Calculated properties

Al5 As3 In1 Sb3 (space group P3m1, trigonal), biaxial ε<sub>∥</sub> = -1.5%, (11-20) plane by TASK → theoretical energy gap 1.54 eV